Computed values

With r²SCAN, we obtain for Ta5Bi in P2/m a volume of 18.9 Å^3/atom.